Calculated properties

formula, symmetry, case, method, remark, formation energy [eV/atom]
tetragonal AlCu2Ni, "I-4m2, tetragonal", -, PBEsol, -, -0.29
monoclinic Ga2InTeSe2, "Cm, monoclinic", "sheet, 1 layer thick", MACE-MPA-0+D3(BJ) (machine-learned potential), -, -0.40
tetragonal AuCs5Br4, "I4/mmm, tetragonal", -, PBEsol, -, -1.55
NbCo3NiAg, R3m, -, PET-OMat-S (machine-learned potential), -, -0.01
monoclinic Al5NiCoTi4, "Pm, monoclinic", -, MACE-MPA-0 (machine-learned potential), -, -0.44
hexagonal Ni3Ti3Ge2Si, "P-62m, hexagonal", -, LDA, doubtful: it includes the strain energy of another functional's geometry, -0.74
tetragonal CoMn2, "I4_1/amd, tetragonal", -, r²SCAN, not the ground state; doubtful: it relaxed to a cell whose proportions differ from the given one's by over 8%, 0.07
SrAs2O6, P63/mcm, -, HSE06, -, -1.83
Nb3S4, P63/m, -, PET-MAD-S 1.6 (machine-learned potential), -, -1.34
monoclinic In2Ca2SrAs4, "C2/m, monoclinic", -, PET-OMat-S (machine-learned potential), -, -0.78
monoclinic PtNiIr16, "C2/m, monoclinic", -, HSE06, -, 0.04
tetragonal Sn3IrCa, "I4mm, tetragonal", -, r²SCAN+SOC, -, -0.41